Calculated properties

interface of In0.0625Ga0.9375As with In0.375Al0.625P, (001) orientation, at the in-plane lattice constant of In0.4375Ga0.5625P by HSE06 with spin–orbit coupling -> conduction-band edge of In0.375Al0.625P above that of In0.0625Ga0.9375As 0.103 eV, valence-band edge of In0.0625Ga0.9375As above that of In0.375Al0.625P 0.864 eV, theoretical E_g(In0.0625Ga0.9375As) 1.207 eV, theoretical E_g(In0.375Al0.625P) 2.174 eV
Hg0.3125Zn0.5625Cd0.125S/Al0.25Ga0.75As0.4375P0.5Sb0.0625 on Ge(110) by HSE06 with spin–orbit coupling (remark: this method failed a lab check: barrier for electrons) -> conduction-band edge of Al0.25Ga0.75As0.4375P0.5Sb0.0625 above that of Hg0.3125Zn0.5625Cd0.125S 0.936 eV
interface of In0.875Ga0.125As0.8125P0.1875 with In0.1875Ga0.8125As0.1875Sb0.8125, (001) orientation, at the in-plane lattice constant of GaSb by HSE06 with spin–orbit coupling -> conduction-band edge of In0.1875Ga0.8125As0.1875Sb0.8125 above that of In0.875Ga0.125As0.8125P0.1875 0.496 eV, valence-band edge of In0.875Ga0.125As0.8125P0.1875 above that of In0.1875Ga0.8125As0.1875Sb0.8125 -0.490 eV, theoretical E_g(In0.875Ga0.125As0.8125P0.1875) 0.337 eV, theoretical E_g(In0.1875Ga0.8125As0.1875Sb0.8125) 0.344 eV
interface of Ge0.9375Sn0.0625 with Si0.875Sn0.125, (001) orientation, at the in-plane lattice constant of Ge by HSE06 with spin–orbit coupling -> conduction-band edge of Si0.875Sn0.125 above that of Ge0.9375Sn0.0625 -0.444 eV, valence-band edge of Ge0.9375Sn0.0625 above that of Si0.875Sn0.125 0.532 eV, theoretical E_g(Ge0.9375Sn0.0625) 0.546 eV
interface of Al0.5625Ga0.4375As0.8125Sb0.1875 with Ge, (110) orientation, at the in-plane lattice constant of Ge by HSE06 with spin–orbit coupling (remark: this method failed a lab check: barrier for electrons) -> conduction-band edge of Ge above that of Al0.5625Ga0.4375As0.8125Sb0.1875 -0.133 eV
Ge/Al0.8125Ga0.1875As on GaAs(110) by HSE06 with spin–orbit coupling (remark: this method failed a lab check: barrier for electrons) -> conduction-band edge of Al0.8125Ga0.1875As above that of Ge 0.118 eV
interface of GaN with AlN, (0001) orientation, at the in-plane lattice constant of GaN by HSE06 with spin–orbit coupling -> conduction-band edge of AlN above that of GaN 1.364 eV, theoretical E_g(GaN) 3.223 eV, theoretical E_g(AlN) 5.080 eV [experimental value: the interface of GaN with AlN (wurtzite): conduction band offset 2 eV (in size, (0001) face)]
In0.0625Al0.4375Ga0.5Sb/GaSb on Al0.9375Ga0.0625Sb(001) by HSE06 with spin–orbit coupling -> conduction-band edge of GaSb above that of In0.0625Al0.4375Ga0.5Sb -0.396 eV, valence-band edge of In0.0625Al0.4375Ga0.5Sb above that of GaSb -0.231 eV, theoretical E_g(In0.0625Al0.4375Ga0.5Sb) 1.104 eV, theoretical E_g(GaSb) 0.477 eV